Simulation summary

RPBE run on Al3Ni (Pnma), Al monovacancy complexed with N in an interstitial position (V_Al–N_i), vacancy on the 4c Al site (remark: not checked against measurements; a lower pair with a displaced host atom isn't counted; a host atom left its site as it relaxed) finished: formation energy relative to the most stable N site in the extreme Al-rich limit, where a native defect has zero formation energy = 2.37 eV, formation energy relative to the most stable N site in the extreme Ni-rich limit, where a native defect has zero formation energy = 1.05 eV, ΔEf relative to the most stable N site (midpoint chemical potentials) = 1.33 eV